Simulation summary

formula  space group  functional  formation energy [eV per atom]
Ga2SiSe  I-42d  HSE06  -0.31
tungsten iridium platinum carbide W8Ir2PtC7  P-6m2  r2SCAN  -0.15
Cs16Ag8Bi7AuCl48  I4/mmm  r2SCAN  -1.55
NaLi4CuCo3Si3O12  Pc  r2SCAN+U  -2.26
Zn8GaGe7N16  P1  r2SCAN  -0.30
GdCd11AsO8S3  P1  r2SCAN  -1.14
Mg15NiSi16As32  P2  r2SCAN  -0.39
AgCu2SbTe4  I-42m  r2SCAN+rVV10  -0.05
CsAs3O6  C2/c  HSE06  -1.36
Pr3Pt3Sb4  I-43d  r2SCAN  -1.15
RbTlLaYSe4  P2/m  r2SCAN+rVV10  -1.84
zircon-type scandium orthovanadate  I4_1/amd  r2SCAN  -3.14